DFT results

According to PBEsol + SOC, Ta₆RhIr (Pm3̄) has a Drude plasma frequency of 3.5 eV, an rms Fermi velocity of 0.44 ×10⁶ m/s, an ω_log of 16 meV, a λ-weighted rms phonon frequency √⟨ω²⟩ of 17 meV, an EPC constant λ × second moment of the phonon energy ⟨ω²⟩ of 80 meV² and a phonon energy ħω where cumulative λ(ω) reaches λ/2 of 15 meV. According to DFT-r2SCAN, Zr₅Al₂C₃ (R3̄m) has a Drude plasma frequency in the a direction of 4.2 eV and an ωp (E ∥ c) of 1.5 eV. According to DFT-r2SCAN, CaCu5-type YCu5 (P6/mmm) has a Drude plasma frequency of 6.1 eV, an rms Fermi velocity of 0.71 ×10⁶ m/s, a N(EF) for both spins of 0.41 per eV per atom, an EPC constant λ of 0.25, a λtr of 0.27 and a median phonon energy weighted by α_tr²F(ω)/ω of 13 meV. According to DFT-r2SCAN, LaNiZn (P6̄2m) has a Drude plasma frequency in the a direction of 3.2 eV and an ωp (E ∥ c) of 4.4 eV.